First-principles data

Calculations on the band of the umbrella of CH3 bonded to N (6 modes per cell) at the reacting site after the step O-H* + HfCp(NMe2)3 → O-Hf(NMe2)3* + CpH on α-cristobalite SiO2(101) with 4.9 single silanols per nm² (1.6 nm² cell) with r2SCAN+rVV10 (remark: not checked against measurements; the product may have lower forms) yield an IIR per cell (E ⊥ surface) of 0.7 km/mol.